alpha-quartz silicon(IV) oxide (P3221), interstitial F
functional: r²SCAN
remark: the spin is unsure; a lower state may be missing
unpaired-spin count for q = 0: 1
unpaired-spin count for q = -1: 0.0
local magnetic moment on the F atom in charge state 0, within its PAW sphere: 0.07 Bohr magnetons

wurtzite-structure GaN with 4.17% of its cation sites occupied by La, stress-free, Ga46La2N48 SQS supercell, one configuration
functional: r2SCAN+rVV10
cell volume normalized per cation site: 23.28 Å3
axial ratio: 1.626
average internal parameter u: 0.3772

amorphous Ga2O3, H atom (of a hydroxyl; nearest O at 1.012 and 2.56 Å; its O has Ga at 1.88 Å (which has 5 O), Ga at 1.92 Å (5 O)) at interstitial H (charge -1; as a hydroxyl; nearest metals Ga at 2.0 Å, Ga at 2.5 Å, Ga at 2.5 Å, Ga at 3.1 Å and Ga at 3.7 Å)
functional: r²SCAN
remark: such values missed their lab check, which had only other elements; a learned potential made the glass; metals trap two of the electrons, and in HSE06 such forms are almost never as stable as charge +1
²H quadrupole coupling constant C_Q: 0.189 MHz
electric field gradient asymmetry parameter: 0.08

the gas-phase dissociative ionization e⁻ + SnH2(vinyl) → SnH(vinyl) + H⁺ + 2 e⁻
functional: B2GP-PLYP-D3(BJ)//ωB97X-D3(BJ)
remark: not checked against measurements
thermodynamic threshold (T = 0 K): 15.38 eV